[HSE06] N_O defect in a-In-Ga-Zn-O with a cation ratio of In:Ga:Zn = 2:1:1, substitution at O sites coordinated to 2 In and 2 Zn, mean of 3 sites (remark: a learned potential made the glass; not checked against measurements, and a related check on crystals missed; a single hole may be bound too weakly): Ec − ε(0/-1) = 0.93 eV, ε(0/-1) − Ev = 1.41 eV
[DD-PBE0] a-Ga-Zn-O (Ga:Zn = 1:5) containing an H_i defect, mean over samples (remark: a learned potential made the glass; not checked against measurements; some of its traps are shallow in r2SCAN, and may ionise in a larger cell): trap depth below EC of the (+1/-1) level, with the energetically preferred site taken for each charge = -0.02 eV
[HSE06 (relaxed in HSE06)] interstitial oxygen in low-density amorphous InGaZnO₄ (5.24 g/cm³), at a site where it rests at charge 0 as a peroxide ion, with O bonded to Ga at 1.99 Å, In at 2.21 Å, and O bonded to Zn at 2.07 Å, In at 2.25 Å, Zn at 2.29 Å (remark: a learned potential made the glass; not checked against measurements, and a related check on crystals missed; one site in one model; includes a lasting rearrangement of the glass; a lower form of another sort isn't counted): Ec − ε(-1/-2) = 1.94 eV, ε(-1/-2) − Ev = 0.61 eV
[HSE06 (relaxed in HSE06)] F_O defect in a-In-Ga-Zn-O with a cation ratio of In:Ga:Zn = 2:1:3, O site originally coordinated by three In (2.05, 2.28, 2.29 Å) and one Zn (2.16 Å) (remark: a learned potential made the glass; not checked against measurements; one site in one model; the ion has left its site, so it's more like an interstitial near a neutral vacancy): Ec − ε(+1/-1) = -1.28 eV
[r²SCAN] N on O's site in amorphous In-Ga oxide (In:Ga = 3:1), at an O site originally bonded to Ga at 1.89 Å, Ga at 1.98 Å, In at 2.15 Å, In at 2.45 Å (remark: a learned potential made the glass; not checked against measurements, and a related check on crystals missed; a single hole may be bound too weakly; one site in one model): Ec − ε(+1/0) = 0.02 eV, Ec − ε(0/-1) = 0.41 eV, ε(+1/0) − Ev = 1.24 eV, ε(0/-1) − Ev = 0.85 eV
[DD-PBE0] N on O's site in amorphous In-Zn oxide (In:Zn = 1:1), at an O site originally bonded to Zn at 1.92 Å, Zn at 1.96 Å, Zn at 2.04 Å, In at 2.21 Å (remark: a learned potential made the glass; not checked against measurements, and a related check on crystals missed; a single hole may be bound too weakly; one site in one model; includes a lasting rearrangement of the glass): Ec − ε(+1/0) = 0.12 eV, ε(+1/0) − Ev = 2.49 eV
[HSE06] N_O in a-Ga₂O₃, at an O site with original Ga–O bond lengths of 1.84, 1.84 and 1.91 Å (remark: a learned potential made the glass; not checked against measurements, and a related check on crystals missed; a single hole may be bound too weakly; one site in one model; may include the glass's own relaxation): Ec − ε(+1/0) = 2.40 eV, Ec − ε(0/-1) = 1.57 eV, ε(+1/0) − Ev = 1.22 eV, ε(0/-1) − Ev = 2.05 eV
[r²SCAN] N_O defect in a-In-Ga-Zn-O with a cation ratio of In:Ga:Zn = 2:3:1, O site with Ga–O = 1.87 Å and In–O = 2.12, 2.14 Å before defect formation (remark: a learned potential made the glass; not checked against measurements, and a related check on crystals missed; the RPA puts such levels lower in energy; one site in one model): Ec − ε(+1/-1) = 0.48 eV
[HSE06 (relaxed in HSE06)] H_i defect in amorphous In-Ga-Zn oxide, cation ratio In:Ga:Zn = 4:2:3, averaged across sites (remark: a learned potential made the glass; not checked against measurements; the RPA puts such levels lower in energy): (+1/-1) transition level below the conduction band minimum (only hydride configurations counted for charge -1) = -0.99 eV
[HSE06 (relaxed in HSE06)] N_O in amorphous Ga-Zn oxide (Ga:Zn = 5:1), at an O site with original Ga–O bond lengths of 1.83, 1.84 and 1.92 Å (remark: a learned potential made the glass; not checked against measurements, and a related check on crystals missed; the RPA puts such levels lower in energy; one site in one model): Ec − ε(+1/-1) = 2.03 eV
[DD-PBE0] N on O's site in amorphous In-Ga-Zn oxide (In:Ga:Zn = 4:1:1), at an O site originally bonded to In at 2.14 Å, In at 2.18 Å, In at 2.24 Å, In at 2.40 Å (remark: a learned potential made the glass; not checked against measurements, and a related check on crystals missed; one site in one model): Ec − ε(+1/-1) = 0.92 eV, ε(+1/-1) − Ev = 1.94 eV
[DD-PBE0] N_O in amorphous In-Ga oxide (In:Ga = 1:2), at an O site with original Ga–O bond lengths of 1.88, 1.91 and 1.95 Å (remark: a learned potential made the glass; not checked against measurements, and a related check on crystals missed; a single hole may be bound too weakly; one site in one model): Ec − ε(+1/0) = 1.59 eV, Ec − ε(0/-1) = 1.50 eV, ε(+1/0) − Ev = 2.41 eV, ε(0/-1) − Ev = 2.49 eV
[HISS] N_O defect in a-In-Ga-Zn-O with a cation ratio of In:Ga:Zn = 3:1:2, at an O site with original In–O bond lengths of 2.07, 2.13 and 2.15 Å (remark: a learned potential made the glass; not checked against measurements, and a related check on crystals missed; one site in one model; includes a lasting rearrangement of the glass): Ec − ε(+1/-1) = 0.50 eV, ε(+1/-1) − Ev = 2.72 eV
[HISS] a-Ga-Zn-O (Ga:Zn = 1:1) containing an O_i defect, at a site where it rests at charge 0 as a peroxide ion, with O bonded to Ga at 1.98 Å, Zn at 2.15 Å, and O bonded to Ga at 1.92 Å, Zn at 1.98 Å, Zn at 2.15 Å (remark: a learned potential made the glass; not checked against measurements, and a related check on crystals missed; a single hole may be bound too weakly; one site in one model): Ec − ε(0/-1) = 1.08 eV, Ec − ε(-1/-2) = 2.40 eV, ε(0/-1) − Ev = 2.83 eV, ε(-1/-2) − Ev = 1.51 eV
[dielectric-dependent range-separated hybrid r2SCAN] tungsten adatom on free-standing monolayer hexagonal BN (remark: the conduction band edge is a weakly bound state; such values missed their lab check): Ec − ε(+1/0) = 4.84 eV, Ec − ε(0/-1) = 1.22 eV
[DD-PBE0] F on O's site in amorphous In-Ga-Zn oxide (In:Ga:Zn = 5:1:3), at an O site originally bonded to In at 2.07 Å, Zn at 2.15 Å, In at 2.23 Å, In at 2.34 Å (remark: a learned potential made the glass; not checked against measurements; one site in one model; may include the glass's own relaxation; includes a lasting rearrangement of the glass): Ec − ε(+1/-1) = -0.73 eV